DFT results

crystal	symmetry	method	remark	excess enthalpy over a mechanical mixture of Fm3̄m Cs₂TeCl₆ and Fm3̄m Cs₂TeBr₆ [meV/atom]
Br5 Cl1 Cs2 Te1	I4mm, tetragonal	r²SCAN	doubtful: it includes the strain energy of another functional's geometry	2.204